Computed values

Calculations on InGa₃Se₄ in R3m (gap: HSE06, wavelength: 589, thickness: 500) with r2SCAN+rVV10 yield a theoretical Kane energy at the minimum direct band gap of 2.73 eV.